Simulation summary

Within DFT-HSE06, an Al atom (bonded to 5 O at 1.74 to 2.08 Å; 5.2 Å into the amorphous Al2O3 from the interface) in a stack of Al2O3 on GaAs(001) with As termination (remark: one small model of the interface) is found to have a ground-state IAO charge of Al of 1.35 e. Within DFT-HSE06, an Al atom (bonded to 4 O at 1.75 to 1.79 Å; 3.4 Å into the amorphous Al2O3 from the interface) in a stack of layer of (100)-oriented o-Hf0.5Zr0.5O2 with an amorphous Al2O3 underlayer (remark: one small model of the interface; the alloy is an ordered stand-in) is found to have a ground-state IAO charge of Al of 1.36 e. Within DFT-HSE06, an Al atom (bonded to 6 O at 1.77 to 2.09 Å; 5.2 Å into the amorphous Al2O3 from the interface) in a stack of amorphous Al2O3 film on amorphous InGaZn4O7 (remark: one small model of the interface) is found to have a ground-state IAO charge of Al of 1.30 e. An Al atom (bonded to 4 O at 1.75 to 1.79 Å; 5.6 Å into the amorphous Al2O3 from the interface) in a stack of In0.5Ga0.5As(110)–Al2O3 interface structure was studied in DFT-HSE06 (remark: one small model of the interface; the alloy is an ordered stand-in), where its ground-state IAO charge of Al equals 1.33 e. Within DFT-HSE06, an Al atom (bonded to 1 F at 1.73 Å and 3 O at 1.74 to 1.75 Å; bonded to the added F; 3.7 Å into the amorphous Al2O3 from the interface) at an O vacancy with added F (charge +1; 2.3 Å into the amorphous Al2O3 from the interface) in a stack of amorphous Al2O3 on amorphous InGaZnO4 (remark: one small model of the interface) is found to have a ground-state IAO charge of Al of 1.40 e. An Al atom (bonded to 5 O at 1.75 to 2.06 Å; 4.5 Å into the amorphous Al2SiO5 from the interface at the Ga face (0001) of GaN) in a stack of Al2SiO5 on GaN(0001) was studied in DFT-HSE06 (remark: one small model of the interface), where its ground-state IAO charge of Al equals 1.35 e. An Al atom (bonded to 4 O at 1.69 to 1.81 Å; 0.2 Å into the amorphous Al2O3 from the interface) in a stack of amorphous Al2O3 film on amorphous SiO2 was studied in DFT-HSE06 (remark: one small model of the interface), where its ground-state IAO charge of Al equals 1.41 e. An Al atom (bonded to 5 O at 1.78 to 1.97 Å; 1.7 Å from the defect's centre; 3.0 Å into the amorphous Al2O3 from the interface) at an O vacancy (charge +2; 3.1 Å into the amorphous Al2O3 from the interface) in a stack of amorphous ZrO2 film on amorphous Al2O3 was studied in DFT-HSE06 (remark: one small model of the interface; includes a wider rearrangement of the stack; atoms move off their sites; the defect has rebonded away from its first site), where its ground-state IAO charge of Al equals 1.34 e.